Q: What does HSE06 give for the neutral niobium vacancy (site 1 of 2) in AlZnNb4C2 [P-6m2, No. 187] (32-atom supercell)?
A: The density of states within about 0.4 eV of the Fermi energy is 0.324 states/eV per atom.

Q: What does PET-OMAD-S+D3(BJ) (machine-learned potential) give for ordered Ga0.5Al0.5Se0.5S0.5 [P3m1, No. 156]?
A: The G_Hill is 20.78 GPa, the VRH Young's modulus is 53.27 GPa, the second-order elastic constant C11 is 103.6 GPa, the second-order elastic constant C12 is 31.83 GPa, the second-order elastic constant C13 is 18.87 GPa and the second-order elastic constant C33 is 49.04 GPa.

Q: What does PBEsol give for substitutional niobium on the hafnium site in AlHf4P [I422, No. 97] (1 of 16 replaced)?
A: The substitutional energy is 0.23 eV.

Q: What does r2SCAN+D4 give for ZnCaSrAs2(010) [Cmc21, No. 36] (t_film = 8.2 Å)?
A: The VBM depth below vacuum is 2.58 eV.